DFT results

Rb2NaP [P63/mmc] was studied in PET-OMAD-S (machine-learned potential), where its bulk modulus equals 15 GPa.
W4Se3Te5 [Cm] was studied in r2SCAN+rVV10, where its lattice constant a equals 28.55 Å, its lattice constant b equals 3.454 Å, its lattice constant c equals 5.977 Å, its density equals 9.258 g/cm³, its mean distance to the nearest neighbour equals 2.614 Å and its β of the conventional cell equals 101.5 °.
The (010) surface of In4AlP2Sb3 [Imm2] (4.4 Å film) was studied in DFT (PBEsol), where its electron affinity equals 4.14 eV.
Within HSE06 hybrid DFT, a (001)-oriented Au5Ag2In3 surface [C2/c] (7.7-Å-thick slab) is found to have a density of states within about 0.2 eV of the Fermi level of 0.309 states/eV per atom.
V_{Bi}^{0} (site 2 of 2) in Ba8Bi5Se [I-4] (supercell size: 28 atoms, reference: pure elements) was studied in DFT-LDA (remark: doubtful: it includes the strain energy of another functional's geometry), where its defect formation energy equals 1.50 eV.
Within PET-OMat-S (machine-learned potential), Te_{I} in NaH4O2I [P-1] (1 in every 6 substituted) is found to have a substitution energy of 2.13 eV.
Ge_{Ni}^{0} in Hf4NiGe [I422] (supercell of 24 atoms) was studied in DFT (PBEsol), where its density of states within about 0.4 eV of the Fermi level equals 0.934 states/eV per atom.
Within r2SCAN meta-GGA, a (101)-oriented WMo4Si3 surface [I4/mcm] (6.6-Å-thick slab) is found to have a surface energy of 2.45 J/m2.
Within rMS-RPBEl, As_{N} (next to 2 Nb and 3 Ta) in TaNbN2 [P321] (1 in every 18 substituted) is found to have a density of states within about 0.4 eV of the Fermi level of 0.156 states/eV per atom.
An isolated sheet of Hf3TiS5Se3 [Cm] (1 layer thick) was studied in HSE06+D3(BJ) (remark: doubtful), where its electron affinity equals 5.16 eV.
Mn6Rh5Pd [Cmmm] was studied in DFT (PBEsol), where its density of states within about 0.4 eV of the Fermi level equals 0.740 states/eV per atom, its spin polarisation near the Fermi level equals 57.99 %, its shear modulus (Hill average) equals 88.83 GPa, its Young's modulus (Hill average) equals 231.4 GPa, its largest spin moment on one atom equals 3.567 μB and its Poisson's ratio (Hill average) equals 0.302.
Within HSE03, C substituting for P in SrPd3P [Pm] (1 in 6) is found to have a density of states within about 0.4 eV of the Fermi level of 0.319 states/eV per atom.